First-principles data

At the optB88-vdW//rev-vdW-DF2 level, the reaction Rh(cod)(Cp)* → Rh(cod)* + (Cp)* on Rh(211) precovered with 7.9 NH per nm² (1.78 nm² cell, cod: 1,5-cyclooctadiene) (remark: the same calculation in rev-vdW-DF2 missed its lab check on clean surfaces' barriers; it binds differently on the clean surface) shows an energy of the transition state less that on the clean surface, both relative to the gas of 3.70 eV. According to r²SCAN+rVV10//rev-vdW-DF2, the reaction Ru(acac)2(CO)2* + O* → Ru(CH3C(O)CHC(CH2)O)(acac)(CO)2* + OH* on Ru(0001) precovered with 7.5 O per nm² (1.59 nm² cell, acac: acetylacetonate) (remark: the same calculation in rev-vdW-DF2 missed its lab check on clean surfaces' barriers; the clean surface's cell may differ in width) has an energy of the transition state less that on the clean surface, both relative to the gas of 1.51 eV. At the r²SCAN+rVV10//rev-vdW-DF2 level, the reaction HCOOH* → CHOH* + O* on Mo(110) precovered with 1.7 (CH3)3CN per nm² (1.75 nm² cell) (remark: the same calculation in rev-vdW-DF2 missed its lab check on clean surfaces' barriers; the clean surface's cell may differ in width) shows an energy of the transition state less that on the clean surface, both relative to the gas of -0.02 eV.